1. tetragonal perovskite strontium hafnate, biaxially strained by +3% in the (100) plane: HSE06+BSE refractive index at λ = 589 nm from the Bethe–Salpeter equation 2.135
2. alpha-cadmium sulfate: HSE06+BSE refractive index at λ = 589 nm from the Bethe–Salpeter equation 1.812
3. barium aluminate (BaAl2O4) (P6322), +1.5% [1-100] uniaxial strain: HSE06+BSE refractive index at λ = 589 nm from the Bethe–Salpeter equation 1.792 [experimental value: unstrained BaAl2O4 (P63): refractive index = 1.683 (at 589 nm)]
4. cadmium hafnate (CdHfO3) (R-3), constrained to the MgHfO3 lattice: HSE06+BSE refractive index at λ = 589 nm from the Bethe–Salpeter equation 2.165
5. SnSiO4 (Cmmm), +2% [001] uniaxial strain: HSE06+BSE refractive index at λ = 589 nm from the Bethe–Salpeter equation 1.965
6. MgBe2ZnS4 (P-42m): HSE06+BSE refractive index at λ = 589 nm from the Bethe–Salpeter equation 2.436
7. Ca3Tl3SeS2Cl3 (Cm), +2% [100] uniaxial strain: HSE06+BSE refractive index at λ = 589 nm from the Bethe–Salpeter equation 2.514
8. AlGaN2 (P-4m2), 4/4 superlattice: G0W0+BSE refractive index at λ = 589 nm from the Bethe–Salpeter equation 2.191
9. Ba2SrB2O6 (R-3m): HSE06+BSE refractive index at λ = 589 nm from the Bethe–Salpeter equation 1.879
10. Mg2ZnO3 (Immm): HSE06+BSE refractive index at λ = 589 nm from the Bethe–Salpeter equation 1.962
11. wurtzite BeSe (P63mc): HSE06+BSE refractive index at λ = 589 nm from the Bethe–Salpeter equation 2.673
12. Ag3LuBr6 (R3): HSE06+BSE refractive index at λ = 589 nm from the Bethe–Salpeter equation 2.223